{"formula": "zinc-blende indium(III) phosphide (110)", "sg": "F-43m", "case": "6.3 Å thin film", "xc": "PBE+D3(BJ)", "valence band maximum below the vacuum level [eV]": 5.24, "experiment": "ionisation energy 5.69 eV (zincblende, (110) face, 300 K, photoemission)"}
{"formula": "Ga2PN", "sg": "P-4m2", "xc": "DFT (r2SCAN)", "mixing enthalpy with respect to F-43m GaN and F-43m GaP [meV/atom]": 257.6}
{"formula": "Mg₂ZnO₃", "sg": "P-3m1", "case": "Vac_O (q = 0) defect (next to 6 Mg), 24-atom cell, μ_i = μ_i(pure element)", "xc": "DFT (PBEsol)", "formation enthalpy [eV]": 6.71}
{"formula": "Bi₃SbS₆", "case": "ultrathin sheet", "xc": "DFT (r2SCAN)", "remark": "doubtful", "valence band maximum below the vacuum level [eV]": 6.34}
{"formula": "NaSbTe₂ (11-20)", "sg": "R-3m", "case": "10.9 Å thin film", "xc": "PBE0@PBE", "EA [eV]": 3.52}
{"formula": "ordered WSe₁.₅S₀.₅", "sg": "Cm", "case": "ultrathin sheet, 2-layer slab", "xc": "DFT-LDA", "remark": "doubtful", "EA [eV]": 4.03}
{"formula": "wurtzite magnesium telluride (10-10)", "case": "16.0 Å thin film", "xc": "WC", "valence band maximum below the vacuum level [eV]": 5.83}
{"formula": "Sn₃CGe₂ (11-20)", "sg": "P3m1", "case": "4.1 Å thin film", "xc": "PBE+rVV10L", "EA [eV]": 4.08}
{"formula": "cubic gallium(III) nitride (110)", "case": "9.6 Å thin film", "xc": "PBEsol+D3(BJ)", "EA [eV]": 4.38, "experiment": "GaN (wurtzite, P63mc): electron affinity 4.1 eV (298 K)"}
{"formula": "ordered Al₀.₂Sc₀.₈N (100)", "sg": "I4/m", "case": "13.9 Å thin film", "xc": "DFT (PBEsol)", "valence band maximum below the vacuum level [eV]": 3.70}
{"formula": "PbSnSe₂ (11-20)", "sg": "R-3m", "case": "8.7 Å thin film", "xc": "optB88-vdW", "specific surface energy [J m⁻²]": 0.38}
{"formula": "RbCd₃HgAs₃", "sg": "Pmm2", "xc": "LAK", "remark": "doubtful: the gap is so narrow that the bands may be inverted", "orientationally averaged effective hole mass (harmonic average) [mₑ]": 1.021}
{"formula": "LiNbO₂ (lithium niobite)", "sg": "P6₃/mmc", "case": "F_O defect, 1 out of 16", "xc": "optB88-vdW", "remark": "doubtful: it includes the strain energy of another functional's geometry", "substitution energy E_sub [eV]": 1.88}
{"formula": "wurtzite aluminum nitride (10-10)", "sg": "P6₃mc", "case": "5.4 Å thin film", "xc": "HSE06@PBE", "EA [eV]": 2.80, "experiment": "AlN (wurtzite, P63mc): electron affinity 1.9 eV (298 K)"}
{"formula": "Al₃As₂PO₁₂", "sg": "C2", "xc": "DFT (PBEsol)", "electron effective mass m* [mₑ]": 0.62}
{"formula": "Al₅GaSb₆", "sg": "Cm", "xc": "SevenNet-l3i5 (machine-learned potential)", "volume [Å3/atom]": 30.2}
{"formula": "InAlGa4N6", "sg": "Cm", "xc": "DFT (PBEsol)", "static dielectric constant": 10.7}
{"formula": "CaAg", "sg": "Cmcm", "case": "neutral Ca vacancy, 24-atom cell", "xc": "DFT (r2SCAN)", "average outward movement of the atoms coordinating the defect site [angstrom]": 0.041, "maximum host-atom displacement Δr_max [angstrom]": 0.133}
{"formula": "CoPt", "sg": "P2/m", "case": "(001) surface, 19.4 Å film", "xc": "DFT (PBEsol)", "specific surface energy [J m⁻²]": 2.09}
{"formula": "clinopyroxene magnesium metagermanate (001)", "sg": "C2/c", "case": "10.2 Å thin film", "xc": "DFT (PBE)", "remark": "doubtful: it includes the strain energy of another functional's geometry", "specific surface energy [J m⁻²]": 1.02}
{"formula": "CdSn5O6", "sg": "Pm", "xc": "PBE+D3(BJ)", "E_form [eV atom⁻¹]": -1.25}
{"formula": "CrOCl (chromium(III) oxychloride)", "case": "ultrathin sheet", "xc": "DFT (PBE)", "valence band maximum below the vacuum level [eV]": 5.76}
{"formula": "sulvanite copper niobium selenide", "sg": "P-43m", "case": "Re_Nb defect, 1 out of 4", "xc": "WC", "net spin magnetic moment per cell [μB]": 2, "highest spin moment of any atom [μB]": 1.022}
{"formula": "Pd2GeSi", "sg": "Pmn21", "case": "(100) surface, 7.0 Å film", "xc": "DFT (PBEsol)", "average DOS within approximately ±0.2 eV of the Fermi level [states/eV per atom]": 0.403}